Computed values

| formula | case | method | remark | Hf 4f7/2 binding energy (referenced to the vacuum level of the adsorbate-free surface, calibrated to one measured line) [eV] |
|---|---|---|---|---|
| hydroxylated monoclinic HfO2(-111), with 2.3 terminal OH and 2.3 bridging OH per nm² | surface Hf atom (bonded to 6 O, and to Ru of the adsorbate; 1.9 Å below the adsorbate-free surface's top heavy atom) beside the adsorbed product of the step O-H* + RuCp2 → O-Ru(C5H5)* + CpH, coverage 0.76 per nm² | PBEsol ΔSCF on r2SCAN+rVV10 geometries | its lab check passed, but had no case like this; its calibration, in a metal, may not carry over; the product may have lower forms; less sure for a transition metal in a compound | 20.67 |